DFT-HSE06 predicts that the neutral Mg self-interstitial ($\mathrm{Mg_{i}}$) in MgY$_{2}$Ni (space group P4/mmm) (32-atom cell, chemical potentials of the pure elements) (remark: doubtful: it includes the strain energy of another functional's geometry) has a formation energy of 0.95 eV. r2SCAN+SOC predicts that a neutral C interstitial defect ($\mathrm{C_{i}}$) in Ca$_{3}$Pd$_{2}$Au (space group Cmmm) (24-atom cell, chemical potentials of the pure elements) (remark: doubtful: it includes the strain energy of another functional's geometry) has a formation energy of 1.87 eV. PBEsol+D3(BJ) predicts that a neutral Ga-on-As antisite (site 2 of 3) in Ga5AlAs6 (space group P31m) (36-atom cell, from the pure elements) (remark: doubtful: it includes the strain energy of another functional's geometry) has a formation energy of 2.20 eV. DFT-PBEsol gives a neutral Ir-on-Ta antisite in Ta2Ir2Au (space group P4/mbm) (30-atom cell, from the pure elements) a formation energy of 1.11 eV. DFT-r2SCAN predicts that a neutral vacancy on the Ga sublattice (VGa) (next to 1 Ga, 2 S and 1 Te) in a sheet of Ga$_{2}$TeS (32-atom cell, chemical potentials of the pure elements) has a formation energy of 2.13 eV. DFT-PBEsol predicts that a neutral vacancy on the O sublattice (VO) in Sr$_{2}$CuO$_{2}$Cl$_{2}$ (space group I4/mmm) (35-atom cell, chemical potentials of the pure elements) has a formation energy of 2.72 eV. DFT (LDA) gives a neutral vacancy on the O sublattice (VO) in Zr$_{6}$NO$_{2}$ (space group Pnnm) (36-atom cell, chemical potentials of the pure elements) (remark: doubtful: it includes the strain energy of another functional's geometry) a formation energy of 6.43 eV. DFT-PBEsol gives a neutral O vacancy (site 4 of 4) in TaNbO4 (space group I41) (24-atom cell, from the pure elements) a formation energy of 6.01 eV. r2SCAN+SOC predicts that a neutral vacancy on the Nb sublattice (VNb) (site 1 of 4) in TiNb$_{4}$TaC$_{6}$ (space group P1) (36-atom cell, chemical potentials of the pure elements) (remark: doubtful: it includes the strain energy of another functional's geometry) has a formation energy of 4.87 eV. DFT (LDA) predicts that neutral antisite Se on the As sublattice (SeAs) (site 2 of 2) in Y$_{8}$As$_{4}$PSe$_{3}$ (space group R-3m) (32-atom cell, chemical potentials of the pure elements) (remark: doubtful: it includes the strain energy of another functional's geometry) has a formation energy of -0.46 eV. SevenNet-0 (machine-learned potential) gives a neutral Si-on-Ni antisite (site 1 of 3) in Ca2Ni4AlSi3 (space group P-4m2) (30-atom cell, from the pure elements) a formation energy of 0.56 eV. AM05 predicts that a neutral Sr-on-La antisite (site 2 of 3) in SrLa3Au4 (space group P4/mmm) (32-atom cell, from the pure elements) (remark: doubtful: it includes the strain energy of another functional's geometry) has a formation energy of -0.23 eV. PET-MAD-S 1.6 (machine-learned potential) gives a neutral vacancy on the Sr sublattice (VSr) in SrCoSi (space group P4/nmm) (24-atom cell, chemical potentials of the pure elements) a formation energy of 2.10 eV. PET-MAD-S 1.6 (machine-learned potential) gives a neutral vacancy on the Al sublattice (VAl) (next to 12 Al, 1 La and 1 Rh) in LaRhAl$_{11}$ (space group P-1) (26-atom cell, chemical potentials of the pure elements) a formation energy of 0.85 eV. DFT (LDA) predicts that a neutral vacancy on the Au sublattice (VAu) in Au$_{3}$Ag (space group P6$_{3}$/mmc) (Ag-rich case, periodic cell with 24 atoms) has a formation energy of 1.30 eV. MACE-MPA-0 (machine-learned potential) gives a neutral Ti vacancy in Ti2WCu (space group P4/mmm) (32-atom cell, from the pure elements) a formation energy of 3.01 eV. WC predicts that neutral antisite Pd on the Ga sublattice (PdGa) (site 1 of 3) in Ba$_{2}$Pt$_{3}$PdGa$_{4}$ (space group C222) (30-atom cell, chemical potentials of the pure elements) (remark: doubtful: it includes the strain energy of another functional's geometry) has a formation energy of 0.66 eV. MACE-MPA-0 (machine-learned potential) predicts that neutral antisite Mg on the Ag sublattice (MgAg) (site 4 of 5) in Mg$_{3}$Ag$_{12}$Al (space group P4/mmm) (32-atom cell, chemical potentials of the pure elements) has a formation energy of -0.15 eV. DFT-r2SCAN predicts that a neutral vacancy on the Ta sublattice (VTa) in M'-LuTaO$_{4}$ (24-atom cell, chemical potentials of the pure elements) has a formation energy of 17.86 eV. DFT-PBEsol gives a neutral vacancy on the Gd sublattice (VGd) in Gd$_{3}$Cu$_{3}$Sb$_{4}$ (space group I-43d) (40-atom cell, chemical potentials of the pure elements) a formation energy of 4.24 eV. PET-OMat-S (machine-learned potential) gives a neutral vacancy on the Sn sublattice ($\mathrm{v_{Sn}}$) (site 3 of 4) in VSn$_{4}$S$_{5}$Se$_{5}$ (space group P3m1) (45-atom cell, chemical potentials of the pure elements) (remark: doubtful: it includes the strain energy of another functional's geometry) a formation energy of 4.24 eV. DFT-HSE06 predicts that neutral antisite Al on the Nb sublattice (AlNb) in Heusler NbCo$_{2}$Al (space group Fm-3m) (32-atom cell, chemical potentials of the pure elements) (remark: doubtful: it includes the strain energy of another functional's geometry) has a formation energy of 0.87 eV. DFT-HSE06 predicts that the neutral Ga self-interstitial ($\mathrm{Ga_{i}}$) in Ga$_{3}$Al$_{3}$P$_{4}$Sb$_{2}$ (space group Cm) (36-atom cell, chemical potentials of the pure elements) (remark: doubtful: it includes the strain energy of another functional's geometry) has a formation energy of 3.28 eV. MACE-MPA-0 (machine-learned potential) predicts that neutral antisite Zn on the Cd sublattice (ZnCd) in MgCdZn$_{2}$Se$_{4}$ (space group Pmm2) (32-atom cell, chemical potentials of the pure elements) has a formation energy of -0.15 eV.